DFT results

r²SCAN+rVV10 run on clean W(110), tetrakis(dimethylamido)hafnium adsorbed on a full inhibitor layer of trimethylamine (bound by NMe3 → C3H8N* + ½ H2; 3.4 per nm²), less one molecule per cell,, simulation cell cross-section 1.48 nm² finished: shortest distance from the molecule's H to the surface's W = 2.60 Å, height of the precursor's Hf above the undisturbed layer's top heavy atom = 3.0 Å, net Bader charge of the adsorbed molecule = -0.04 e